First-principles data

formula; case; theory; remark; summed spin population Σρ(Mg) [electrons]; summed spin population Σρ(O) [electrons]; summed spin population Σρ(Sc) [electrons]
rock-salt magnesium monoxide; Sc_Mg-Va_Mg complex, charge +1, spin 1, about C2v symmetry; HSE06; HSE06, which gave the structure, may spread the hole too far; -0.04; 2.04; 0.00